First-principles data

At the LDA level, Co4 Fe3 Pt1 (space group I4/mmm) shows a formation energy of 0.0 eV atom⁻¹. At the PET-OMat-S (machine-learned potential) level, Sn2Ge3Si3 (space group Pm) shows a formation energy of 0.1 eV atom⁻¹.